Q: What does r2SCAN give for SnGe3O8 (Immm, #71)?
A: The shear modulus is 125 GPa and the elastic modulus (E) is 319 GPa.